First-principles data

(0 0 1) monoclinic copper magnesium vanadium oxide CuMg2V2O8 surface [No. 14], terminated by O (out of VO) over O, V (out of VO) and Mg, from the bulk band edges by r²SCAN → ionization potential (IP) 7.98 eV
CuAu-type In0.5Ga0.5P, Ga interstitial, in the growth that favours it most by r²SCAN with HSE06 band edges (remark: further charges may be stable) → energy of formation for net charge +3 with the electron chemical potential at the VBM 1.18 eV, energy of formation for net charge +2 with the electron chemical potential at the VBM 1.50 eV, energy of formation for net charge +1 with the electron chemical potential at the VBM 2.07 eV, energy of formation for net charge 0 with the electron chemical potential at the VBM 3.81 eV
(10-12) trigonal ordered CdTe0.5Se0.5 surface [No. 156], terminated by half a plane of Cd over Te, from the bulk band edges by HSE06 → ionization potential (IP) 5.78 eV
(0 0 1) orthorhombic erbium copper oxide Er2Cu2O5 surface [No. 33], terminated by half a plane of O over Cu, from the bulk band edges by HSE06 (remark: 4f levels left out) → EA 3.18 eV